crystal, symmetry, system, method, remark, electron effective mass [m_e]
ordered SrSe₀.₂₅Te₀.₇₅, "Cmmm, orthorhombic", under uniaxial strain of +2.4% in the [100] direction, BLYP+D3, doubtful, 0.34
ordered Si₀.₇₅Ge₀.₂₅S₂, "I-42m, tetragonal", -, rev-vdW-DF2, -, 0.49
InGaAl₅P₇, "R3m, rhombohedral", "(0001) biaxial strain, ε = +1%", HSE06, -, 0.33
Ba₂ZnS₃, "Pnma, orthorhombic", -, HSE06, -, 0.55
C₂H₆Br₅SeTa, "Cmc2₁, orthorhombic", -, r²SCAN+D3(BJ), doubtful, 3.78
Mg₂CuGaSe₄, "I-4, tetragonal", under 6 GPa pressure, PBEsol, -, 0.15
Cs₂ZnSi, "Cmcm, orthorhombic", -, r²SCAN, doubtful, 0.57
Zn₇STe₆, "I-4m2, tetragonal", -, PBEsol+D3, -, 0.09
Pb₂NbN₃, "C2/c, monoclinic", -, r²SCAN, -, 0.63
MgCdSe2, P-4m2, on the lattice of MgCdS2, r²SCAN, -, 0.18
CaGe₂S₃, "I4/mmm, tetragonal", using the CaSn₂S₃ cell parameters, PBEsol, -, 0.19
BaSrAgBi, "F-43m, cubic", -, r²SCAN, doubtful: the gap is so narrow that the bands may be inverted, 0.14